## A-type Y2O3 [P-3m1], P substituting for O (6-fold site), 1 in 18
HISS results
remark: doubtful: differences from other cells or methods may come from unequal k-meshes, smearings or other settings
largest spin moment on one atom: 0.620 μB

## monoclinic B2C8CuN8 [C2/m, No. 12], 2D form, 1 layer
rVV10 results
largest spin moment on one atom: 0.702 μB

## MgZnV$_{2}$O$_{6}$ [Amm2]
hybrid DFT (HSE06) results
largest spin moment on one atom: 0.715 μB

## CuSiO3 [P21/m]
r2SCAN+rVV10 results
remark: not the ground state
largest spin moment on one atom: 0.696 μB